MgTeCl6 in P-31m was studied in r²SCAN+rVV10 with independent particles and G0W0's gap, at 230 nm, where its birefringence Δn at 230 nm for a photon energy below the direct gap equals 0.546 and its n at 230 nm (for ħω < direct Eg) equals 2.86.